Calculated properties

We ran DFT-r2SCAN on trigonal Cr₅S₆ and found that its optical reflectivity R at 450 nm is 27 %, its optical reflectivity R at 550 nm is 28 %, its optical reflectivity R at 633 nm is 31 % and its optical reflectivity R at 650 nm is 31 %.
We ran DFT-r2SCAN on Sr₂MgRh₂ intermetallic (Immm, orthorhombic) and found that its C11 is 90.9 GPa, its C12 is 58.1 GPa, its C13 is 32.7 GPa, its C22 is 101 GPa, its C23 is 32.1 GPa and its C33 is 84.5 GPa.
We ran r2SCAN+rVV10 on C₁₂H₈ClNO₂S₂ (P-1, triclinic) and found that its formation energy per atom is 0.0 eV/atom.
We ran DFT-HSE06 on C₁₅H₁₁N₅O (P-1, triclinic) and found that its calculated electronic band gap is 2.8 eV.